DFT results

crystal & symmetry & method & net magnetization [μ_B/atom] \\
\hline
GeSi$_{7}$C$_{8}$ & Pmm2, orthorhombic & r2SCAN & 0.00 \\